Simulation summary

When InGaAl2P3As (Amm2, No. 38) (Amm2 order with 100% unlike pairs) is calculated with r²SCAN (remark: doubtful: it includes the strain energy of another functional's geometry), the formation energy from the elements is -0.56 eV/atom.

We ran GGA-PBEsol on copper germanide (Cu3Ge) (P-6m2, No. 187) and found that its formation energy from the elements is 0.13 eV/atom.

When BaMgAsF (P4/nmm, No. 129) is calculated with SCAN (remark: doubtful: it includes the strain energy of another functional's geometry), the formation energy from the elements is -2.28 eV/atom.

When TlGaTeSe (Ama2, No. 40) is calculated with MACE-MPA-0 (machine-learned potential), the formation energy from the elements is -0.48 eV/atom.

Measurements on Ti2O3 (R-3c) find a formation enthalpy of -1521 kJ/mol (trigonal, 298 K). When corundum-type titanium(III) oxide (R-3c, No. 167) is calculated with SevenNet-l3i5 (machine-learned potential), the formation energy from the elements is -2.91 eV/atom.

We ran SevenNet-0 (machine-learned potential) on NaMg4Sc (F-43m) and found that its formation energy from the elements is 0.10 eV/atom.

When In2AlP2Sb (Imm2) is calculated with GGA-PBE, the formation energy from the elements is -0.22 eV/atom.

We ran PBE+D3(BJ) on InGaSeTe (P-6m2, No. 187) and found that its formation energy from the elements is -0.35 eV/atom.

We ran MS2 on B2NP (P-6m2) (remark: doubtful: it includes the strain energy of another functional's geometry) and found that its formation energy from the elements is 0.16 eV/atom.

Experiment gives AgCl (Fm-3m) a formation enthalpy of -127 kJ/mol, or -0.658 eV/atom (298 K). We ran GGA-PBE on TlI-type silver chloride and found that its formation energy from the elements is -0.47 eV/atom.

We ran DFT-LDA on ZrPt2SeTe5 (P3m1, No. 156) (remark: doubtful: it includes the strain energy of another functional's geometry) and found that its formation energy from the elements is -0.59 eV/atom.

We ran r²SCAN on HfTiNb2N4 (P2/m, No. 10) and found that its formation energy from the elements is -1.59 eV/atom.

When SrMn3Sn4O12 (Im-3, No. 204) is calculated with PBE+U, the formation energy from the elements is -2.18 eV/atom.

We ran GGA-PBE on LiScN2O7 (C2, No. 5) and found that its formation energy from the elements is -0.95 eV/atom.

We ran GGA-PBE on In2Au3Sn2 (C2/m, No. 12) and found that its formation energy from the elements is -0.13 eV/atom.

When Cd2BiAsS6 (P-31m, No. 162) is calculated with PET-OMat-S (machine-learned potential), the formation energy from the elements is -0.19 eV/atom.